{"compound": "bare Cu(111)", "system": "reaction Hacac → C5H7O2* + H* (by C-H scission; Hacac = acetylacetone (enol)), 0.88 nm² cell", "method": "RPBE//r²SCAN+rVV10", "remark": "not checked against measurements", "reaction energy from the separated reactants to the adsorbed products [eV]": 1.45}
{"compound": "H-covered 4H-SiC(000-1) with bilayer steps, apart from the reacting sites", "system": "reaction H(g) + CH3* → CH4(g) (abstraction by a radical) at a surface Si atom at a step's edge, Si-H at a neighbouring site, 2.62 nm² periodic surface cell", "method": "RPBE//r²SCAN+rVV10", "remark": "not checked against measurements", "ΔE_rxn from the separated reactants to the separated products [eV]": -1.58}